Computed values

When Ti2Pd2Sn in No. 166 is calculated with PBEsol+DMFT, the highest long-lived on-site d-electron moment in the paramagnetic (PM) phase is 0.511 μB, the largest unscreened (instantaneous) d-shell local moment is 1.705 μB and the quasiparticle mass renormalization is 1.462.
We ran r2SCAN meta-GGA on BaMnNiP2 in No. 119 and found that its near-Fermi-level density of states (DOS, window half-width ≈ 0.4 eV) is 0.522 states/eV per atom, its polycrystalline shear modulus in the Voigt-Reuss-Hill approximation is 61.60 GPa, its polycrystalline Young's modulus (Hill) is 151.8 GPa, its second-order elastic constant C11 is 204.4 GPa, its second-order elastic constant C12 is 50.28 GPa and its second-order elastic constant C13 is 55.45 GPa.